DFT results

Crystal; Space group; Case; Functional; Result
Ta5NbN6; Cm; at 10 GPa; SCAN; mean density of states in a window of roughly ±0.4 eV centred on EF 0.099 states/eV per atom
YScInN3; Imm2, orthorhombic; shear strain of +3.6% between the [001] and [100] directions; PET-OMat-S (machine-learned potential); "energy difference ΔE with respect to the unstrained lattice 3.151 meV per atom; σ_shear 2.063 GPa"
NaPtInPb; F-43m, cubic; -; GGA-PBEsol; "mean density of states in a window of roughly ±0.2 eV centred on EF 0.343 states/eV per atom; mean Fermi velocity ⟨vF⟩ 8.667 10⁵ m/s"
InGa2Sb2As; P3m1, trigonal; -; GGA-PBE; calculated band gap 0.00 eV